At the ωB97M-V//ωB97X-D3(BJ) level, the fragmentation pathway [InCl3(NH3)]⁺ → InCl2(NH3) + [Cl]⁺ (gas phase) (remark: not checked against measurements) shows a D(0 K) of 6.85 eV.